r2SCAN+U and HSE06 gives Mn2O(PO4) (Pnma) an optical permittivity ε_opt of 3.71, an ionic dielectric constant of 5.98, a n of 1.93, a birefringence magnitude of 0.226, a normal-incidence reflectivity from ε∞ of 0.100 and an electronic polarisability of 10.7 Å³ per formula unit.
HSE06 predicts that Ba8Y4CuW3O24 (I4/mmm) has an optical permittivity ε_opt of 4.24, a n of 2.06, a birefringence magnitude of 0.017, a normal-incidence reflectivity from ε∞ of 0.120 and an electronic polarisability of 74.2 Å³ per formula unit.
HSE06 gives SrZn2O3 (Immm) an optical permittivity ε_opt of 3.86, a n of 1.97, a birefringence magnitude of 0.034, a normal-incidence reflectivity from ε∞ of 0.106 and an electronic polarisability of 8.61 Å³ per formula unit.
r2SCAN+rVV10 and PBEsol+U predicts that EuI2 (Pnma) has an optical permittivity ε_opt of 4.31, an ionic dielectric constant of 2.81, a n of 2.08, a birefringence magnitude of 0.052, a normal-incidence reflectivity from ε∞ of 0.122 and an electronic polarisability of 15.3 Å³ per formula unit.
r2SCAN+U and HSE06 gives MgSc2MoO6 (P1) an optical permittivity ε_opt of 4.32, an ionic dielectric constant of 11.7, a n of 2.08, a birefringence magnitude of 0.096, a normal-incidence reflectivity from ε∞ of 0.123 and an electronic polarisability of 14.2 Å³ per formula unit.
r2SCAN+rVV10 and HSE06 predicts that BaSr2MnSe4 (Cmcm) (remark: has imaginary modes) has an optical permittivity ε_opt of 4.98, a n of 2.23, a birefringence magnitude of 0.026, a normal-incidence reflectivity from ε∞ of 0.145, an electronic polarisability of 32.6 Å³ per formula unit and a highest polar LO phonon frequency of 253 cm-1.
HSE06 gives BiCdO2Cl (P21/m) an optical permittivity ε_opt of 4.27, a n of 2.07, a birefringence magnitude of 0.114, a normal-incidence reflectivity from ε∞ of 0.121 and an electronic polarisability of 11.5 Å³ per formula unit.
HSE06 predicts that BaFeSn2F8 (P-1) has an optical permittivity ε_opt of 2.86, a n of 1.69, a birefringence magnitude of 0.066, a normal-incidence reflectivity from ε∞ of 0.066 and an electronic polarisability of 17.8 Å³ per formula unit.
HSE06 predicts that SrCaV2O6 (Pmc21) has an optical permittivity ε_opt of 5.81, a n of 2.41, a birefringence magnitude of 0.108, a normal-incidence reflectivity from ε∞ of 0.171 and an electronic polarisability of 16.4 Å³ per formula unit.
HSE06 predicts that AgInAl4Se8 (C2) has an optical permittivity ε_opt of 5.84, a n of 2.42, a birefringence magnitude of 0.024, a normal-incidence reflectivity from ε∞ of 0.172 and an electronic polarisability of 52.1 Å³ per formula unit.
HSE06 predicts that Ca2SiO3Cl2 (I4/m) has an optical permittivity ε_opt of 2.87, a n of 1.69, a birefringence magnitude of 0.014, a normal-incidence reflectivity from ε∞ of 0.066 and an electronic polarisability of 12.3 Å³ per formula unit.
HSE06 predicts that KCo(HCO2)3 (P6322) has an optical permittivity ε_opt of 2.27, a n of 1.51, a birefringence magnitude of 0.069, a normal-incidence reflectivity from ε∞ of 0.041 and an electronic polarisability of 12.9 Å³ per formula unit.